Calculated properties

Ge2AlTaO6 (P4/mmm) was studied in MACE-MPA-0 (machine-learned potential) (remark: without LO-TO splitting), where its top optical phonon equals 753 cm-1.
TiCaO3 (R-3) was studied in r2SCAN meta-GGA (remark: without LO-TO splitting), where its top optical phonon equals 704 cm-1.
Within DFT (PBE), chalcopyrite GaCuTe2 (I-42d) (ε_biax = +1.6% in the (001) plane, all other strains zero) (remark: without LO-TO splitting) is found to have a top optical phonon of 186 cm-1.
YAsGa4Al2N8 (I-4m2) was studied in PET-OMat-S (machine-learned potential) (remark: without LO-TO splitting), where its top optical phonon equals 688 cm-1.